Simulation summary

According to DFT-LDA, niobium monoxide in Pm-3m ((001) in-plane biaxial strain of +1%) has an average DOS within approximately ±0.2 eV of the Fermi level of 0.389 states/eV per atom.
At the DFT (PBE) level, CSi<sub>3</sub> in P-4m2 shows a formation energy from the elements of 0.22 eV per atom.
At the PET-OMat-S (machine-learned potential) level, Cs<sub>3</sub>NbAl<sub>2</sub>Si<sub>3</sub> in P-62m shows a volume per atom of 34.3 Å³ per atom.
According to DFT (PBE), Co<sub>2</sub>CS in Pmn2<sub>1</sub> has a formation energy from the elements of 0.11 eV per atom.
At the MACE-MPA-0 (machine-learned potential) level, Pd<sub>2</sub>IrPtGe<sub>4</sub> in Pm shows a lowest q = 0 optical phonon frequency ν<sub>opt</sub> (minus sign if imaginary) of 64.90 cm-1.
At the PBE+D3(BJ) level, CuCl in Pm-3m shows a ΔE relative to I41/amd of 348.8 meV/atom.
According to DFT-LDA, Ti<sub>4</sub>C<sub>3</sub> in R-3m (ε<sub>biax</sub> = +3% in the (10-10) plane, all other strains zero) has an average DOS within approximately ±0.2 eV of the Fermi level of 0.794 states/eV per atom.
At the WC level, Li<sub>4</sub>NiHg<sub>2</sub>Sn in R3m (remark: doubtful: it includes the strain energy of another functional's geometry) shows a formation energy from the elements of -0.36 eV per atom.
At the DFT-LDA level, strontium stannate in Pm-3m (using the SrTiO<sub>3</sub> cell parameters) shows a bulk modulus K of 307 GPa.
At the rSCAN level, calcium bromide chloride in P2/m shows a computed bandgap energy of 5.39 eV.
At the PW91 level, ordered PdGe<sub>0.25</sub>Si<sub>0.75</sub> in Pm (using the Ni<sub>4</sub>GeSi<sub>3</sub> cell parameters) shows an average DOS within approximately ±0.2 eV of the Fermi level of 0.227 states/eV per atom.
According to PBE+D3(BJ), WVS3Te in Pmn21 (remark: doubtful) has an average DOS within approximately ±0.4 eV of the Fermi level of 0.487 states/eV per atom.
According to PBE+U, Tb<sub>2</sub>EuZn<sub>11</sub> in Immm has a volume per atom of 18.6 Å³ per atom.
According to AM05, tetragonal cesium superoxide (ε<sub>biax</sub> = +2% in the (001) plane, all other strains zero) has an average DOS within approximately ±0.2 eV of the Fermi level of 2.340 states/eV per atom, an average Fermi velocity of 0.897 10⁵ m/s, a strain energy E<sub>s</sub> of 1.544 meV/atom and an avg. in-plane stress (+ = tension) of 0.777 GPa.
At the DFT (PBE) level, ordered In<sub>0.5</sub>Ga<sub>0.5</sub>N in Cm (uniaxially strained by +0.5% along [010]) shows a hole effective mass (harmonic mean over directions) of 0.142 m_e, a strain energy E<sub>s</sub> of 0.194 meV/atom and an applied uniaxial stress (σ > 0 for tension) of 0.982 GPa.
At the PET-OMat-S (machine-learned potential) level, ordered Ta<sub>0.75</sub>Nb<sub>0.25</sub>C in C2/m (uniaxially strained by +1.6% along [010]) shows a volume per atom of 11.4 Å³ per atom.